First-principles data

When Sc3IrAl3Ge2 in P-62m is calculated with r2SCAN meta-GGA, the (ρλ)_max (worst transport axis) is 35.6 ×10⁻¹⁶ Ω m².

When C$_{8}$H$_{10}$CuN$_{8}$O$_{6}$ in P$\bar{1}$, No. 2 is calculated with HSE06 hybrid DFT, the max abs(m) in Cu atomic spheres is 0.72 Bohr magnetons.